| Crystal | Space group | System | Theory | Remark | Result |
|---|---|---|---|---|---|
| tantalum disilicide | P6222, hexagonal | Mn_Ta | PBEsol on r²SCAN geometries | not checked against measurements | solution energy (against bulk Mn and bulk Ta) 1.28 eV |
| WN | Pm-3m | Si on N's site, rich limits set by the pure elements or spontaneous vacancies, ignoring other compounds | RPBE on r²SCAN geometries | not checked against measurements | solution energy (W-rich, Si from bulk Si) 1.79 eV; solution energy (N-rich, Si from bulk Si) 2.26 eV |
| an extra Sb atom in amorphous SiO2 | - | charge 0, mean over cells' lowest sites | r2SCAN meta-GGA | not checked against measurements; a learned potential made the glass | solution energy (against bulk Sb) 2.54 eV; solution energy (against a free Sb atom) 0.00 eV |
| Ta | Im-3m | interstitial Ru | optB86b-vdW on r²SCAN geometries | not checked against measurements | solution energy (against bulk Ru) 3.31 eV |